Computed values

Compound	Space group	System	Functional	Remark	Result
Hf3Rh3Ni2B	P-62m	-	DFT (LDA)	-	D(E) averaged from about 0.4 eV below to about 0.4 eV above EF 0.456 states/eV per atom
Zr2Pt3Se10	C2/m	-	rVV10	without LO-TO splitting	maximum zone-center phonon frequency (no LO-TO splitting) 247 cm^-1
Cr4Ru	-	(100) slab, t_film ≈ 10 Å, surface ∥ parent {210}_cubic, outermost Cr → Mn	DFT-PBEsol	doubtful	D(E) averaged from about 0.2 eV below to about 0.2 eV above EF 1.046 states/eV per atom; spin polarization near EF 14.15 %; largest single-site spin moment (m_max) 2.981 μ_B
Mg2CdHgSe4	I-42m	Bi at the Hg position, 1-in-4 replacement	DFT-r2SCAN	-	ΔE_sub 1.58 eV
KRb5Br6	Cm	-	DFT-r2SCAN	-	bulk elastic modulus 14 GPa
W2IrRh5	Amm2	-	PET-OMAD-S (machine-learned potential)	-	atomic volume 13.9 A^3/atom
ZrNi5Al4	P4/mmm	-	HISS	-	calculated electronic band gap 0.00 eV
Y2Mo2Ge2C	-	(100) film, about 9 Å thick (on the ordered crystal's own axes), with W for the outermost Mo	DFT-PBEsol	-	D(E) averaged from about 0.2 eV below to about 0.2 eV above EF 0.556 states/eV per atom
Nb3Cu2	I4/mmm	-	DFT-PBEsol	without LO-TO splitting	maximum zone-center phonon frequency (no LO-TO splitting) 255 cm^-1
RuSi4P4	P1	Sn at the P position (site 4 of 4), 1-in-24 replacement	MS-PBEl	doubtful: it includes the strain energy of another functional's geometry	ΔE_sub 3.12 eV
SrLaCo	Cmcm	(001) surface, 5.9 Å film	DFT-PBEsol	-	D(E) averaged from about 0.2 eV below to about 0.2 eV above EF 1.205 states/eV per atom
LaBiO3	R-3	(0001) slab, 9.9 Å thin film	MS0	doubtful: it includes the strain energy of another functional's geometry	surface energy γ 0.97 J/m²
Ta8Sn	I4/mmm	(1 1 0) slab, 20.8 Å thin film	DFT-HSE06	-	calculated electronic band gap 0.00 eV
Sr2PdZn3Ga4	C222	-	DFT-HSE06	-	D(E) averaged from about 0.4 eV below to about 0.4 eV above EF 0.343 states/eV per atom
double perovskite Sr2AlNbO6	-	Mo at the Nb position, 1-in-4 replacement	DFT-PBEsol	doubtful	ΔE_sub 3.28 eV
Ge6S3SeTe2	Pm	neutral missing Te atom (site 2 of 2), 24-atom cell, chemical potentials of the pure elements	DFT-PBEsol	-	defect formation enthalpy ΔHf 1.87 eV
RbK2H2F	I4/mmm	neutral missing F atom, 30-atom cell, chemical potentials of the pure elements	DFT-PBEsol	-	defect formation enthalpy ΔHf 6.07 eV
K2NbCl6	P-3m1	-	MACE-MPA-0 (machine-learned potential)	-	atomic volume 29.8 A^3/atom
In2Au2Sn	P21/m	(0 1 0) slab, 9.4 Å thin film	BEEF-vdW	doubtful: it includes the strain energy of another functional's geometry	surface energy γ 0.45 J/m²
Au2Ag	I4/mmm	(0 0 1) slab, 18.4 Å thin film	DFT-PBEsol	-	D(E) averaged from about 0.2 eV below to about 0.2 eV above EF 0.294 states/eV per atom
Mg2VRh5B2	P4/mbm	neutral Rh-on-V antisite, 40-atom cell, from the pure elements	DFT-PBEsol	-	defect formation enthalpy ΔHf 1.09 eV
Pd13Cu3	Amm2	neutral C interstitial, 32-atom cell	r²SCAN+D3(BJ)	-	D(E) averaged from about 0.4 eV below to about 0.4 eV above EF 1.084 states/eV per atom
Pd3NiSe8	C2/m	2D sheet, N = 2 layers	DFT-PBEsol	-	D(E) averaged from about 0.2 eV below to about 0.2 eV above EF 0.427 states/eV per atom
Sc2Te3	R-3c	(10-11) slab, 8.9 Å thin film	DFT-HSE06	doubtful: it includes the strain energy of another functional's geometry	surface energy γ 0.70 J/m²